Calculated properties

[LAK on r2SCAN geometries] amorphous mixed oxide of indium, gallium and zinc in the atomic proportions 10:1:1, In atom (neighbours O at 2.04, 2.06, 2.07 and 2.08 Å; nearest metal Ga at 2.93 Å; 2.25 Å from the defect) at an O vacancy (charge +1; the missing O was bonded to 3 In; nearest metals In at 2.0 Å, In at 2.2 Å, In at 2.3 Å, In at 3.1 Å and In at 3.6 Å) (remark: not checked against measurements; a learned potential made the glass; it may ionize in a larger cell; the isotropic part lacks core polarization; this form is never the stable one in HSE06): isotropic part of the ¹¹⁵In hyperfine tensor = 291 MHz, principal hyperfine parameter A_ii of ¹¹⁵In (smallest in magnitude) = 270 MHz, ¹¹⁵In hyperfine coupling tensor principal component (intermediate in magnitude) = 274 MHz, largest-magnitude principal value of the ¹¹⁵In hyperfine tensor = 331 MHz
[r2SCAN meta-GGA] β-Si3N4 in P6_3/m, #176, C substitutional on N adjacent to a C substitutional on Si, q = +3, 3-fold coordinated N site, host N–Si bond lengths 1.73–1.74 Å: Bader charge on a single Si atom at 3.1 Å from the defect centre = 3.07 e, mean Bader charge per atom for 2 Si atoms lying 3.2 Å from the defect center = 3.08 e, Bader charge on a single Si atom at 3.3 Å from the defect centre = 3.07 e, Bader charge on a single Si atom at 3.4 Å from the defect centre = 3.05 e, Bader charge on a single Si atom at 3.5 Å from the defect centre = 3.04 e, Bader charge on a single Si atom at 3.6 Å from the defect centre = 3.08 e
[PBEsol at r2SCAN's lattice] diamond cubic Si, vacancy adjacent to a H interstitial, charge -1, C3v symmetry, local vibrational mode: the highest of 2, mainly a stretch of Si-H (remark: the ground state's spin is unsure): harmonic frequency calculated in the 64-atom host supercell with one k-point = 1930 1/cm
[transition-state theory on HSE06-D3(BJ)//r2SCAN+rVV10] Si0.5Ge0.5(100)-(2×1), with one Cl on each dimer atom, methylsilane adsorbed, 1.22 nm² cell (remark: not checked against measurements; one random arrangement of the alloy): base-10 logarithm of the rate constant for desorption of the intact molecule in s⁻¹ at 150 °C = 12.9